Simulation summary

YScS2 (R-3m)
functional: r²SCAN
phonon-limited resistivity at 300 K along the best direction in r2SCAN: 29.98 μΩ cm
ratio of the highest to the lowest resistivity by direction in r2SCAN: 1.06
phonon-limited resistivity at 77 K by Ziman's formula in r2SCAN: 5.37 μΩ cm
rise of the phonon-limited resistivity with temperature at 300 K in r2SCAN: 0.36 % per K
Drude lifetime of the electrons at 300 K in r2SCAN: 4.0 fs
plasma energy in r2SCAN: 6.28 eV

YbCuAs (P63/mmc)
functional: r²SCAN
phonon-limited resistivity at 300 K along the best direction in r2SCAN: 36.11 μΩ cm
ratio of the highest to the lowest resistivity by direction in r2SCAN: 4.6
phonon-limited resistivity at 77 K by Ziman's formula in r2SCAN: 9.40 μΩ cm
rise of the phonon-limited resistivity with temperature at 300 K in r2SCAN: 0.349 % per K

IrSr2H4 (I4/mmm, No. 139)
functional: r²SCAN
phonon-limited resistivity at 300 K along the best direction in r2SCAN: 19.26 μΩ cm
ratio of the highest to the lowest resistivity by direction in r2SCAN: 2.63
phonon-limited resistivity at 77 K by Ziman's formula in r2SCAN: 3.38 μΩ cm
rise of the phonon-limited resistivity with temperature at 300 K in r2SCAN: 0.435 % per K
Drude lifetime of the electrons at 300 K in r2SCAN: 23.9 fs
plasma energy in r2SCAN: 2.90 eV

IrRhLu2 (Fm-3m, No. 225)
functional: r²SCAN
phonon-limited resistivity at 300 K along the best direction in r2SCAN: 4.35 μΩ cm
ratio of the highest to the lowest resistivity by direction in r2SCAN: 1
phonon-limited resistivity at 77 K by Ziman's formula in r2SCAN: 0.84 μΩ cm
rise of the phonon-limited resistivity with temperature at 300 K in r2SCAN: 0.35 % per K
Drude lifetime of the electrons at 300 K: 68.3 fs
plasma energy in r2SCAN: 4.06 eV

Ga2Be2La (I4/mmm, No. 139)
functional: r²SCAN
phonon-limited resistivity at 300 K along the best direction in r2SCAN: 17.32 μΩ cm
ratio of the highest to the lowest resistivity by direction in r2SCAN: 1.06
phonon-limited resistivity at 77 K by Ziman's formula in r2SCAN: 2.78 μΩ cm
rise of the phonon-limited resistivity with temperature at 300 K in r2SCAN: 0.38 % per K
Drude lifetime of the electrons at 300 K in r2SCAN: 9.6 fs
plasma energy in r2SCAN: 5.36 eV

Al2ZnIrRh2 (P-3m1, No. 164)
functional: r²SCAN
phonon-limited resistivity at 300 K along the best direction in r2SCAN: 2.57 μΩ cm
ratio of the highest to the lowest resistivity by direction in r2SCAN: 1.57
phonon-limited resistivity at 77 K by Ziman's formula in r2SCAN: 0.38 μΩ cm
rise of the phonon-limited resistivity with temperature at 300 K in r2SCAN: 0.38 % per K
Drude lifetime of the electrons at 300 K: 58.0 fs
plasma energy in r2SCAN: 5.36 eV

Sc2O (I41/amd, No. 141)
functional: r²SCAN
phonon-limited resistivity at 300 K along the best direction in r2SCAN: 40.18 μΩ cm
ratio of the highest to the lowest resistivity by direction in r2SCAN: 1.58
phonon-limited resistivity at 77 K by Ziman's formula in r2SCAN: 4.89 μΩ cm
rise of the phonon-limited resistivity with temperature at 300 K in r2SCAN: 0.41 % per K
Drude lifetime of the electrons at 300 K in r2SCAN: 13.7 fs
plasma energy in r2SCAN: 2.59 eV

CoIrP (F-43m)
functional: r²SCAN
phonon-limited resistivity at 300 K along the best direction in r2SCAN: 4.74 μΩ cm
ratio of the highest to the lowest resistivity by direction in r2SCAN: 1
phonon-limited resistivity at 77 K by Ziman's formula in r2SCAN: 0.69 μΩ cm
rise of the phonon-limited resistivity with temperature at 300 K in r2SCAN: 0.38 % per K
Drude lifetime of the electrons at 300 K in r2SCAN: 22.7 fs
plasma energy in r2SCAN: 6.74 eV

PdSr2LiH6 (P4/mmm, No. 123)
functional: r²SCAN
phonon-limited resistivity at 300 K along the best direction in r2SCAN: 44.06 μΩ cm
ratio of the highest to the lowest resistivity by direction in r2SCAN: 2.35
phonon-limited resistivity at 77 K by Ziman's formula in r2SCAN: 4.99 μΩ cm
rise of the phonon-limited resistivity with temperature at 300 K in r2SCAN: 0.556 % per K
Drude lifetime of the electrons at 300 K in r2SCAN: 8.8 fs
plasma energy in r2SCAN: 3.20 eV

HfSiTe (P4/nmm)
functional: r²SCAN
phonon-limited resistivity at 300 K along the best direction in r2SCAN: 10.96 μΩ cm

ScLiSi (P-62m, No. 189)
functional: r²SCAN
phonon-limited resistivity at 300 K along the best direction in r2SCAN: 27.32 μΩ cm
ratio of the highest to the lowest resistivity by direction in r2SCAN: 2.42
phonon-limited resistivity at 77 K by Ziman's formula in r2SCAN: 5.48 μΩ cm
rise of the phonon-limited resistivity with temperature at 300 K: 0.39 % per K
Drude lifetime of the electrons at 300 K in r2SCAN: 40.7 fs
plasma energy in r2SCAN: 1.64 eV

SnInNi3S2 (R-3m, No. 166)
functional: r²SCAN
phonon-limited resistivity at 300 K along the best direction in r2SCAN: 18.47 μΩ cm
ratio of the highest to the lowest resistivity by direction in r2SCAN: 3.12
phonon-limited resistivity at 77 K by Ziman's formula in r2SCAN: 3.84 μΩ cm
rise of the phonon-limited resistivity with temperature at 300 K in r2SCAN: 0.37 % per K
Drude lifetime of the electrons at 300 K in r2SCAN: 14.0 fs
plasma energy in r2SCAN: 3.82 eV

L12 In3Th
functional: r²SCAN
phonon-limited resistivity at 300 K along the best direction in r2SCAN: 9.44 μΩ cm

Al2IrOs (Fm-3m, No. 225)
functional: r²SCAN
phonon-limited resistivity at 300 K along the best direction in r2SCAN: 4.86 μΩ cm

CuGePSe (R3m, No. 160)
functional: r²SCAN
phonon-limited resistivity at 300 K along the best direction in r2SCAN: 53.84 μΩ cm

AlPtO2 (R-3m, No. 166)
functional: r²SCAN
phonon-limited resistivity at 300 K along the best direction in r2SCAN: 3.18 μΩ cm
ratio of the highest to the lowest resistivity by direction in r2SCAN: 150.50
phonon-limited resistivity at 77 K by Ziman's formula: 0.82 μΩ cm
rise of the phonon-limited resistivity with temperature at 300 K in r2SCAN: 0.36 % per K
Drude lifetime of the electrons at 300 K in r2SCAN: 43.8 fs
plasma energy in r2SCAN: 4.85 eV